r²SCAN predicts that ScRu4B4 (I41/acd) has a mean atomic volume of 11.2 Å^3/atom.

PBEsol gives As2Ba2Th (P-3m1) a mean atomic volume of 37.6 Å^3/atom.

r2SCAN+rVV10 predicts that AuAcO2 (R-3m) has a mean atomic volume of 20.9 Å^3/atom.

r2SCAN+rVV10 predicts that Br6Cs3Sc (P21/c) has a mean atomic volume of 40.2 Å^3/atom.